First-principles data

Crystal & Symmetry & Case & Functional & Remark & Result \\
\hline
AuCOBr & Pmmn & - & rVV10 & - & lowest Γ-point phonon frequency excluding acoustic modes (imaginary reported as negative) 22.12 cm-1 \\
Co-Pt-Ni compound CoPtNi & Imm2 & - & DFT-r2SCAN & - & lowest Γ-point phonon frequency excluding acoustic modes (imaginary reported as negative) 143.2 cm-1 \\
Cu2CdSnSe3Te & Cm & -0.5% biaxial strain in the (010) plane & DFT-r2SCAN & - & lowest Γ-point phonon frequency excluding acoustic modes (imaginary reported as negative) 46.15 cm-1 \\
Sn$_{6}$SiO$_{8}$ & F$\bar{4}$3m & under an applied pressure of 10 GPa & DFT-HSE06 & - & lowest Γ-point phonon frequency excluding acoustic modes (imaginary reported as negative) -100.4 cm-1 \\
NaInCl4 & I-4 & - & DFT-r2SCAN & doubtful: two programs disagree under PBEsol & lowest Γ-point phonon frequency excluding acoustic modes (imaginary reported as negative) 35.81 cm-1 \\
cubic cadmium selenide & F$\bar{4}$3m & ε$_{biax}$ = -1% in the (110) plane & DFT-PBEsol & - & lowest Γ-point phonon frequency excluding acoustic modes (imaginary reported as negative) 168.8 cm-1 \\
Ba-Au compound Ba$_{2}$Au & P$\bar{3}$m1 & +3% [11$\bar{2}$0]/[0001] shear strain & PET-OMat-S (machine-learned potential) & - & lowest Γ-point phonon frequency excluding acoustic modes (imaginary reported as negative) 55.85 cm-1 \\
Hf$_{3}$TiCN$_{3}$ & P4/mmm & - & DFT-PBEsol & - & lowest Γ-point phonon frequency excluding acoustic modes (imaginary reported as negative) 105.0 cm-1; ρ$_{ph}$(300 K) in the ab plane 13.21 uOhm cm; phonon-limited electrical resistivity ρ$_{c}$ at 300 K 24.14 uOhm cm; e-ph coupling constant 0.621; electron mean free path (EMFP) at 300 K 5.759 nm \\